{"formula": "amorphous In-Ga-Zn oxide (In:Ga:Zn = 2:1:2)", "case": "Zn atom (bonded to 4 O and 1 H; to 4 O without the defect; 1.80 Å from the defect) at interstitial H (charge -1; as H on metal; nearest metals In at 1.8 Å, Zn at 1.8 Å, In at 3.0 Å, Zn at 3.1 Å and Zn at 3.2 Å)", "xc": "r2SCAN", "remark": "not checked against measurements; a learned potential made the glass; usually not the lowest form at this charge; without the cell's charged background, about 0.2 eV higher per unit of positive charge; with the core hole its sign may differ", "initial-state Zn 1s binding-energy shift (relative to its element's mean in the defect-free film) [eV]": -0.07, "initial-state Zn 1s binding-energy shift (relative to the same atom without the defect) [eV]": 0.48}
{"formula": "amorphous phase of In-Ga-Zn-O with 1:3:6 cation stoichiometry", "case": "Zn atom (bonded to 3 O; to 4 O without the defect; 1.55 Å from the defect) at an O vacancy (charge 0; the missing O was bonded to 1 Ga and 3 Zn; nearest metals Zn at 1.5 Å, Zn at 1.6 Å, Zn at 1.9 Å, Ga at 2.6 Å and Zn at 3.1 Å)", "xc": "r2SCAN", "remark": "not checked against measurements; a learned potential made the glass; includes a lasting rearrangement of the glass; with the core hole its sign may differ", "initial-state Zn 1s binding-energy shift (relative to its element's mean in the defect-free film) [eV]": 0.81, "initial-state Zn 1s binding-energy shift (relative to the same atom without the defect) [eV]": 0.65}
{"formula": "melt-quenched amorphous InGaZnO₄ (quench rate 3 K/ps)", "case": "Zn atom (bonded to 4 O; 1.80 Å from the defect) at an O vacancy (charge +2; the missing O was bonded to 1 In, 1 Ga and 2 Zn; nearest metals Zn at 1.8 Å, Zn at 1.8 Å, Ga at 2.7 Å, In at 3.0 Å and Zn at 3.0 Å)", "xc": "r2SCAN", "remark": "not checked against measurements; a learned potential made the glass; includes a lasting rearrangement of the glass; without the cell's charged background, about 0.2 eV higher per unit of positive charge; with the core hole its sign may differ", "initial-state Zn 1s binding-energy shift (relative to its element's mean in the defect-free film) [eV]": 0.47, "initial-state Zn 1s binding-energy shift (relative to the same atom without the defect) [eV]": 0.50}
{"formula": "amorphous phase of In-Ga-Zn-O with 2:1:1 cation stoichiometry", "case": "Zn atom (bonded to 4 O; 2.95 Å from the defect) at an O vacancy holding one H (charge +1; as H on metal; the missing O was bonded to 2 In, 1 Ga and 1 Zn; nearest metals In at 2.1 Å, Zn at 2.2 Å, In at 2.2 Å, Ga at 2.5 Å and Zn at 3.0 Å)", "xc": "r2SCAN", "remark": "not checked against measurements; a learned potential made the glass; without the cell's charged background, about 0.2 eV higher per unit of positive charge; with the core hole its sign may differ", "initial-state Zn 1s binding-energy shift (relative to its element's mean in the defect-free film) [eV]": 0.43, "initial-state Zn 1s binding-energy shift (relative to the same atom without the defect) [eV]": 0.04}
{"formula": "amorphous In-Zn oxide (In:Zn = 1:3)", "case": "Zn atom (bonded to 4 O; 2.52 Å from the defect) at an O vacancy holding one H (charge +1; as H on metal; the missing O was bonded to 4 Zn; nearest metals Zn at 1.7 Å, Zn at 2.0 Å, Zn at 2.4 Å, Zn at 2.6 Å and Zn at 3.4 Å)", "xc": "r2SCAN", "remark": "not checked against measurements; a learned potential made the glass; includes a lasting rearrangement of the glass; without the cell's charged background, about 0.2 eV higher per unit of positive charge; with the core hole its sign may differ", "initial-state Zn 1s binding-energy shift (relative to its element's mean in the defect-free film) [eV]": 0.49, "initial-state Zn 1s binding-energy shift (relative to the same atom without the defect) [eV]": 0.57}
{"formula": "amorphous phase of In-Ga-Zn-O with 4:2:3 cation stoichiometry", "case": "Zn atom (with a share of the trapped electrons; neighbours O at 1.93, 1.95 and 2.08 Å; nearest metal Ga at 2.53 Å; 1.68 Å from the defect) at an O vacancy (charge 0; the missing O was bonded to 1 In, 1 Ga and 1 Zn; nearest metals Ga at 1.6 Å, Zn at 1.7 Å, In at 2.3 Å, In at 3.0 Å and Zn at 3.1 Å)", "xc": "r2SCAN", "remark": "not checked against measurements; a learned potential made the glass; with the core hole its sign may differ", "initial-state Zn 1s binding-energy shift (relative to its element's mean in the defect-free film) [eV]": 0.49, "initial-state Zn 1s binding-energy shift (relative to the same atom without the defect) [eV]": 0.73}
{"formula": "amorphous phase of In-Ga-Zn-O with 1:3:2 cation stoichiometry", "case": "Zn atom (bonded to 5 O; to 4 O without the defect; 2.70 Å from the defect) at interstitial H (charge +1; as a hydroxyl; nearest metals Ga at 2.3 Å, Zn at 2.4 Å, Zn at 2.7 Å, Zn at 2.7 Å and Ga at 3.2 Å)", "xc": "r2SCAN", "remark": "not checked against measurements; a learned potential made the glass; without the cell's charged background, about 0.2 eV higher per unit of positive charge; with the core hole its sign may differ", "initial-state Zn 1s binding-energy shift (relative to its element's mean in the defect-free film) [eV]": 0.07, "initial-state Zn 1s binding-energy shift (relative to the same atom without the defect) [eV]": 0.46}
{"formula": "amorphous In-Ga-Zn oxide (In:Ga:Zn = 5:1:6)", "case": "Zn atom (bonded to 4 O; 3.31 Å from the defect) at interstitial H (charge -1; as H on metal; nearest metals Zn at 1.7 Å, Zn at 1.7 Å, Zn at 1.8 Å, In at 2.9 Å and Zn at 3.3 Å)", "xc": "r2SCAN", "remark": "not checked against measurements; a learned potential made the glass; usually not the lowest form at this charge; includes a lasting rearrangement of the glass; without the cell's charged background, about 0.2 eV higher per unit of positive charge; with the core hole its sign may differ", "initial-state Zn 1s binding-energy shift (relative to its element's mean in the defect-free film) [eV]": 0.13, "initial-state Zn 1s binding-energy shift (relative to the same atom without the defect) [eV]": -0.24}
{"formula": "amorphous phase of In-Ga-Zn-O with 3:1:1 cation stoichiometry", "case": "Zn atom (bonded to 4 O; 2.47 Å from the defect) at an O vacancy (charge 0; the missing O was bonded to 2 In, 1 Ga and 1 Zn; nearest metals In at 1.4 Å, Ga at 1.7 Å, Zn at 2.5 Å, In at 2.5 Å and In at 3.7 Å)", "xc": "r2SCAN", "remark": "not checked against measurements; a learned potential made the glass; with the core hole its sign may differ", "initial-state Zn 1s binding-energy shift (relative to its element's mean in the defect-free film) [eV]": 0.58, "initial-state Zn 1s binding-energy shift (relative to the same atom without the defect) [eV]": 0.53}
{"formula": "amorphous In-Ga-Zn oxide (In:Ga:Zn = 1:1:2)", "case": "Zn atom (bonded to 3 O; to 4 O without the defect; 1.98 Å from the defect) at an O vacancy (charge 0; the missing O was bonded to 1 Ga and 2 Zn; nearest metals Ga at 1.5 Å, Zn at 1.6 Å, Zn at 2.0 Å, Zn at 3.5 Å and Zn at 3.6 Å)", "xc": "r2SCAN", "remark": "not checked against measurements; a learned potential made the glass; with the core hole its sign may differ", "initial-state Zn 1s binding-energy shift (relative to its element's mean in the defect-free film) [eV]": 0.39, "initial-state Zn 1s binding-energy shift (relative to the same atom without the defect) [eV]": 0.94}
{"formula": "amorphous phase of In-Ga-Zn-O with 3:1:2 cation stoichiometry", "case": "Zn atom (bonded to 5 O; 3.64 Å from the defect) at an O vacancy holding one H (charge +1; as H on metal; the missing O was bonded to 4 In; nearest metals In at 2.1 Å, In at 2.3 Å, In at 2.3 Å, In at 2.5 Å and Ga at 3.5 Å)", "xc": "r2SCAN", "remark": "not checked against measurements; a learned potential made the glass; without the cell's charged background, about 0.2 eV higher per unit of positive charge; with the core hole its sign may differ", "initial-state Zn 1s binding-energy shift (relative to its element's mean in the defect-free film) [eV]": -0.14, "initial-state Zn 1s binding-energy shift (relative to the same atom without the defect) [eV]": 0.02}
{"formula": "amorphous indium zinc oxide with an atomic In:Zn ratio of 1:1", "case": "Zn atom (bonded to 4 O; 2.71 Å from the defect) at interstitial H (charge +1; as a hydroxyl; nearest metals Zn at 2.5 Å, Zn at 2.6 Å, Zn at 2.6 Å, Zn at 2.7 Å and Zn at 2.7 Å)", "xc": "r2SCAN", "remark": "not checked against measurements; a learned potential made the glass; the structure isn't a minimum in HSE06; includes a lasting rearrangement of the glass; without the cell's charged background, about 0.2 eV higher per unit of positive charge; with the core hole its sign may differ", "initial-state Zn 1s binding-energy shift (relative to its element's mean in the defect-free film) [eV]": 0.18, "initial-state Zn 1s binding-energy shift (relative to the same atom without the defect) [eV]": 0.13}
{"formula": "amorphous indium zinc oxide with an atomic In:Zn ratio of 1:2", "case": "Zn atom (bonded to 4 O; 3.48 Å from the defect) at an O vacancy (charge 0; the missing O was bonded to 2 In and 2 Zn; nearest metals In at 2.0 Å, Zn at 2.0 Å, Zn at 2.1 Å, In at 2.4 Å and Zn at 3.4 Å)", "xc": "r2SCAN", "remark": "not checked against measurements; a learned potential made the glass; it may ionize in a larger cell; with the core hole its sign may differ", "initial-state Zn 1s binding-energy shift (relative to its element's mean in the defect-free film) [eV]": -0.33, "initial-state Zn 1s binding-energy shift (relative to the same atom without the defect) [eV]": 0.09}
{"formula": "amorphous gallium zinc oxide with an atomic Ga:Zn ratio of 1:5", "case": "Zn atom (bonded to 4 O; 3.61 Å from the defect) at interstitial H (charge -1; as H on metal; nearest metals Zn at 1.6 Å, Zn at 1.8 Å, Zn at 1.9 Å, Zn at 3.3 Å and Zn at 3.4 Å)", "xc": "r2SCAN", "remark": "not checked against measurements; a learned potential made the glass; usually not the lowest form at this charge; without the cell's charged background, about 0.2 eV higher per unit of positive charge; with the core hole its sign may differ", "initial-state Zn 1s binding-energy shift (relative to its element's mean in the defect-free film) [eV]": 0.17, "initial-state Zn 1s binding-energy shift (relative to the same atom without the defect) [eV]": -0.06}
{"formula": "amorphous In-Ga-Zn oxide (In:Ga:Zn = 1:1:4)", "case": "Zn atom (bonded to 5 O; 3.16 Å from the defect) at interstitial H (charge -1; as H on metal; nearest metals In at 1.8 Å, In at 2.0 Å, Zn at 3.0 Å, Zn at 3.0 Å and Zn at 3.2 Å)", "xc": "r2SCAN", "remark": "not checked against measurements; a learned potential made the glass; usually not the lowest form at this charge; includes a lasting rearrangement of the glass; without the cell's charged background, about 0.2 eV higher per unit of positive charge; with the core hole its sign may differ", "initial-state Zn 1s binding-energy shift (relative to its element's mean in the defect-free film) [eV]": -0.17, "initial-state Zn 1s binding-energy shift (relative to the same atom without the defect) [eV]": 0.15}